gas-phase ion-pair formation e⁻ + AlMe2(NSi2H6) → AlMe2⁺ + NSi2H6⁻ + e⁻
functional: ωB97M-V//ωB97X-D3(BJ)
remark: not checked against measurements
minimum energy thermochemically required for the reaction at 0 K: 8.06 eV

gas-phase dissociative ionization e⁻ + MgMeCl → MgMe + Cl⁺ + 2 e⁻
functional: CCSD(T)//ωB97X-D3(BJ)
remark: not checked against measurements
minimum energy thermochemically required for the reaction at 0 K: 17.82 eV

the gas-phase ion-pair formation e⁻ + Rh(CO)(N2) → Rh(N2)⁻ + CO⁺ + e⁻
functional: ωB97M-V//ωB97X-D3(BJ)
remark: not checked against measurements; unsure, as CCSD(T) disagrees
minimum energy thermochemically required for the reaction at 0 K: 15.67 eV

dissociative ionization of gaseous GaH(NH3) into Ga(NH3) + H⁺ + 2 e⁻ by electron impact
functional: r2SCAN-D4//ωB97X-D3(BJ)
remark: not checked against measurements
minimum energy thermochemically required for the reaction at 0 K: 16.38 eV

the gas-phase dissociative electron attachment e⁻ + InMe2(NC4H8) → InMe(NC4H8)⁻ + CH3, ligand: pyrrolidino
functional: PBE0-D3(BJ)//ωB97X-D3(BJ)
remark: not checked against measurements
minimum energy thermochemically required for the reaction at 0 K: 1.07 eV

gas-phase DEA channel Ga(CF3)2 + e⁻ → Ga(CF3)⁻ + CF3
functional: r2SCAN-D4//ωB97X-D3(BJ)
remark: not checked against measurements
minimum energy thermochemically required for the reaction at 0 K: 0.43 eV

the gas-phase dissociative ionization e⁻ + LaS → La + S⁺ + 2 e⁻
functional: PBE0-D3(BJ)//ωB97X-D3(BJ)
remark: not checked against measurements; includes a large, rough spin-orbit shift; an atom's spin-orbit lowering may be too small
minimum energy thermochemically required for the reaction at 0 K: 16.17 eV

gas-phase dissociative electron attachment e⁻ + BH2(OiPr) → BH2⁻ + OiPr
functional: CCSD(T)//ωB97X-D3(BJ)
remark: not checked against measurements; a ground state's spin is unsure
minimum energy thermochemically required for the reaction at 0 K: 5.85 eV

gas-phase ion-pair formation e⁻ + BCl(OiPr) → BCl⁻ + OiPr⁺ (rearranged) + e⁻
functional: r2SCAN-D4//ωB97X-D3(BJ)
remark: not checked against measurements
minimum energy thermochemically required for the reaction at 0 K: 9.92 eV

gas-phase DEA channel SnF(OH)3 + e⁻ → SnF(OH)2 + OH⁻
functional: CCSD(T)//ωB97X-D3(BJ)
remark: not checked against measurements
minimum energy thermochemically required for the reaction at 0 K: 2.06 eV

the gas-phase dissociative electron attachment e⁻ + BiOCl → BiCl⁻ + O
functional: B2GP-PLYP-D3(BJ)//ωB97X-D3(BJ)
remark: not checked against measurements
minimum energy thermochemically required for the reaction at 0 K: 1.91 eV

gas-phase dissociative ionization e⁻ + InMe2(GeH3) → InMe(GeH3)⁺ + CH3 + 2 e⁻
functional: PBE0-D3(BJ)//ωB97X-D3(BJ)
remark: not checked against measurements
minimum energy thermochemically required for the reaction at 0 K: 8.49 eV